Computed values

At the r2SCAN+rVV10 level, the short-circuited TaN(111)/Pca2_1-Hf0.5Zr0.5O2(001)/TaN(111) heterostructure with each electrode terminated by its Ta plane (8 cation planes thick, ordered alloy, rock-salt TaN strained to fit the film, abrupt single-domain model, polarization counted from cubic fluorite, with 1/2 O removed and 1/2 N added for each outermost cation at its top interface, polarized away from the top interface, at the interface that the polarization points toward) (remark: not checked against measurements; an electrode reconstructed) shows a distance between the film's outermost cation plane and the first electrode plane of 2.55 Å, a buckling of the interfacial electrode plane of 0.43 Å, an electrode Bader charge (half nearest the interface) of 1.36 e/nm², a mean Bader charge on the outermost oxygen atoms of the film of -1.32 e and a Δz_max of the film's O beyond its outermost cations of 1.01 Å.

According to r2SCAN+rVV10, a wurtzite Ga0.67Sc0.33N(0001) thin-film capacitor with its top and bottom Ir(111) electrodes shorted together (thickness 8 cation planes, zigzag-chain ordered alloy (minority cation), fcc Ir electrodes strained to the film's lattice, abrupt monodomain model, evaluated at the interface P points away from) (remark: not checked against measurements) has a distance between the film's outermost cation plane and the first electrode plane of 2.62 Å, a buckling of the interfacial electrode plane of 0.27 Å, an electrode Bader charge (half nearest the interface) of 1.58 e/nm², a mean Bader charge on the outermost nitrogen atoms of the film of -1.44 e and a Δz_max of the film's N beyond its outermost cations of 0.83 Å.

According to r2SCAN+rVV10, a wurtzite Al0.75Y0.25N(0001) film sandwiched between N-terminated ZrN(111) electrodes under short-circuit conditions (8 cation planes thick, ordered alloy with zigzag chains of the rarer cation, rock-salt ZrN strained to fit the film, single domain, at the interface that the polarization points away from) (remark: not checked against measurements; an electrode reconstructed; an interface reacted; the film reconstructed here) has a distance between the film's outermost cation plane and the first electrode plane of 3.24 Å, a buckling of the interfacial electrode plane of 0.37 Å, an electrode Bader charge (half nearest the interface) of 2.27 e/nm², a mean Bader charge on the outermost nitrogen atoms of the film of -2.11 e and a Δz_max of the film's N beyond its outermost cations of 0.37 Å.

According to r2SCAN+rVV10, a wurtzite Al0.67Sc0.33N(0001) thin-film capacitor with its top and bottom Pt(111) electrodes shorted together (8 cation planes thick, ordered alloy with zigzag chains of the rarer cation, fcc Pt strained to fit the film, single domain, with In in place of all the outermost cations at its top interface, polarized toward the top interface, at the interface that the polarization points away from) (remark: not checked against measurements) has a distance between the film's outermost cation plane and the first electrode plane of 2.59 Å, a buckling of the interfacial electrode plane of 0.38 Å, an electrode Bader charge (half nearest the interface) of 0.75 e/nm², a mean Bader charge on the outermost nitrogen atoms of the film of -1.80 e and a Δz_max of the film's N beyond its outermost cations of 0.52 Å.

At the r2SCAN+rVV10 level, a shorted capacitor of tetragonal (P4mm) BaTiO3 (001) between Pt(001) electrodes (17 cation planes thick, ending in BaO, fcc Pt strained to fit the film, abrupt single-domain model, with Pb in place of all the outermost cations at its top interface, polarized away from the top interface, at the interface that the polarization points away from) (remark: not checked against measurements) shows a distance between the film's outermost cation plane and the first electrode plane of 2.53 Å, a buckling of the interfacial electrode plane of 0.31 Å, an electrode Bader charge (half nearest the interface) of 0.25 e/nm², a mean Bader charge on the outermost oxygen atoms of the film of -1.13 e and a Δz_max of the film's O beyond its outermost cations of 0.31 Å.

At the r2SCAN+rVV10 level, a wurtzite Al0.67Sc0.33N(0001) thin-film capacitor with its top and bottom Ni(111) electrodes shorted together (8 cation planes thick, ordered alloy with zigzag chains of the minority cation, fcc Ni strained to the film, abrupt single-domain model, at the interface the polarization points toward) (remark: not checked against measurements) shows a distance between the film's outermost cation plane and the first electrode plane of 2.33 Å, a buckling of the interfacial electrode plane of 0.58 Å, an electrode Bader charge (half nearest the interface) of -4.57 e/nm², a mean magnetic moment in the electrode's first plane of 0.54 μB, a mean Bader charge on the outermost nitrogen atoms of the film of -2.19 e and a Δz_max of the film's N beyond its outermost cations of -0.39 Å.

At the r2SCAN+rVV10 level, the short-circuited TiN(111)/Pca2_1-Hf0.5Zr0.5O2(001)/TiN(111) heterostructure with each electrode terminated by its Ti plane (8 cation planes thick, ordered alloy, rock-salt TiN strained to fit the film, single domain, polarization counted from cubic fluorite, with Al in place of all the outermost cations and 1/2 O removed for each outermost cation at its top interface, polarized toward the top interface, at the interface that the polarization points toward) (remark: not checked against measurements; an interface reacted) shows a distance between the film's outermost cation plane and the first electrode plane of 2.43 Å, a buckling of the interfacial electrode plane of 0.18 Å, an electrode Bader charge (half nearest the interface) of 5.64 e/nm², a mean Bader charge on the outermost oxygen atoms of the film of -1.45 e and a Δz_max of the film's O beyond its outermost cations of 1.31 Å.

At the r2SCAN+rVV10 level, a wurtzite Zn0.67Mg0.33O(0001) thin-film capacitor with its top and bottom Cu(111) electrodes shorted together (8 cation planes thick, ordered alloy with zigzag chains of the minority cation, fcc Cu strained to the film, abrupt single-domain model, at the interface the polarization points toward) (remark: not checked against measurements) shows a distance between the film's outermost cation plane and the first electrode plane of 2.36 Å, a buckling of the interfacial electrode plane of 0.29 Å, an electrode Bader charge (half nearest the interface) of -2.14 e/nm², a mean Bader charge on the outermost oxygen atoms of the film of -1.40 e and a Δz_max of the film's O beyond its outermost cations of -0.64 Å.